First-principles data

Calculations on a (100)-oriented GaLa2NiSi2 surface [Imm2] (8.3 Å film) with vdW-DF3-opt1 yield an electronic DOS in a window of about ±0.2 eV centered on the Fermi energy of 0.684 states/eV per atom.
Calculations on a (101)-oriented Ag5ScY4 surface [P4/mmm] (10.3 Å film) with HSE06 yield an electronic DOS in a window of about ±0.2 eV centered on the Fermi energy of 0.548 states/eV per atom.
Calculations on a slab cut parallel to the (100) plane of Pt5Rh (about 10 Å thick, with Ni for the outermost Pt) with HSE06 yield an electronic DOS in a window of about ±0.2 eV centered on the Fermi energy of 0.423 states/eV per atom, a spin polarization near the Fermi level of -33.93 % and a maximum site-projected spin moment of 1.391 μB.
Calculations on a slab cut parallel to the (010) plane of SiY3 (about 14 Å thick, with Lu for the outermost Y) with BEEF-vdW yield an electronic DOS in a window of about ±0.2 eV centered on the Fermi energy of 1.145 states/eV per atom.
Calculations on a (11-20)-oriented Co4CuNi surface [P3m1] (6.1 Å film) with SOGGA yield an electronic DOS in a window of about ±0.2 eV centered on the Fermi energy of 1.127 states/eV per atom, a spin polarization near the Fermi level of -77.00 % and a maximum site-projected spin moment of 1.894 μB.
Calculations on a (110)-oriented HfMgSc2 surface [P4/mmm] (6.8 Å film) with MGGAC yield an electronic DOS in a window of about ±0.2 eV centered on the Fermi energy of 1.300 states/eV per atom.
Calculations on a (110)-oriented GaRu2V surface [Fm-3m] (6.3 Å film) with HSE06 yield an electronic DOS in a window of about ±0.2 eV centered on the Fermi energy of 0.540 states/eV per atom.
Calculations on a (110)-oriented Au2La8Pt surface [C2/m] (5.0 Å film) with HSE06 yield an electronic DOS in a window of about ±0.2 eV centered on the Fermi energy of 0.955 states/eV per atom.
Calculations on the (100) surface of BaMnP [P4/nmm] (5.7 Å film) with HSE06 yield an electronic DOS in a window of about ±0.2 eV centered on the Fermi energy of 0.421 states/eV per atom, a spin polarization near the Fermi level of -15.26 % and a maximum site-projected spin moment of 3.508 μB.
With HSE06, we obtain for the (110) surface of Ta2AuAl [P4/mmm] (8.1 Å film) an electronic DOS in a window of about ±0.2 eV centered on the Fermi energy of 0.267 states/eV per atom.
Calculations on a (010)-oriented Al2Ni2Ru3Ti3 surface [Amm2] (6.2 Å film) with PBEsol yield an electronic DOS in a window of about ±0.2 eV centered on the Fermi energy of 0.774 states/eV per atom.
Calculations on the (110) surface of Mg3RhCu2 [P4/mmm] (11.1 Å film) with HISS (remark: doubtful) yield an electronic DOS in a window of about ±0.2 eV centered on the Fermi energy of 0.346 states/eV per atom.
Calculations on Al2Au2LaZn [P-3m1] with PBEsol yield an electronic DOS in a window of about ±0.2 eV centered on the Fermi energy of 0.529 states/eV per atom, a Hill-averaged shear modulus G_H of 31.03 GPa, a Hill-averaged Young's modulus of 84.10 GPa, a stiffness matrix element C11 of 170.3 GPa, a stiffness matrix element C12 of 102.4 GPa and a stiffness matrix element C13 of 58.30 GPa.
With HSE06, we obtain for a (110)-oriented D03 Ta3W surface (4.6 Å film) an electronic DOS in a window of about ±0.2 eV centered on the Fermi energy of 1.049 states/eV per atom.
With r²SCAN+D3(BJ)-ATM+SOC, we obtain for BaFGaSb [P4/nmm] an electronic DOS in a window of about ±0.2 eV centered on the Fermi energy of 0.177 states/eV per atom.
With r²SCAN+D3(BJ)-ATM, we obtain for CuMg4Pt [I422] an electronic DOS in a window of about ±0.2 eV centered on the Fermi energy of 0.405 states/eV per atom.
With r²SCAN+SOC, we obtain for a (100)-oriented C3HfTi2 surface [I4/mmm] (9.4 Å film) an electronic DOS in a window of about ±0.2 eV centered on the Fermi energy of 0.295 states/eV per atom.
Calculations on a (110)-oriented InPd2Zr3 surface [P4/mmm] (4.4 Å film) with HSE06 yield an electronic DOS in a window of about ±0.2 eV centered on the Fermi energy of 0.900 states/eV per atom.
Calculations on a (100)-oriented Ta5W surface [Cmmm] (13.8 Å film) with HSE06 yield an electronic DOS in a window of about ±0.2 eV centered on the Fermi energy of 0.975 states/eV per atom.
With HSE06, we obtain for a (100)-oriented N2Ru surface [Pnnm] (10.2 Å film) an electronic DOS in a window of about ±0.2 eV centered on the Fermi energy of 0.291 states/eV per atom.
With SOGGA, we obtain for a (001)-oriented Ge4Ir2Pt surface [C2/m] (11.3 Å film) an electronic DOS in a window of about ±0.2 eV centered on the Fermi energy of 0.468 states/eV per atom.
Calculations on PtSrZn [P4/nmm] with r²SCAN+SOC yield an electronic DOS in a window of about ±0.2 eV centered on the Fermi energy of 0.311 states/eV per atom.
Calculations on Pt2GeSi2 [P21/m] with HSE06 yield an electronic DOS in a window of about ±0.2 eV centered on the Fermi energy of 0.256 states/eV per atom.
Calculations on a slab cut parallel to the (100) plane of PdSc2Si2 (about 13 Å thick (on the ordered crystal's own axes)) with HISS yield an electronic DOS in a window of about ±0.2 eV centered on the Fermi energy of 0.447 states/eV per atom.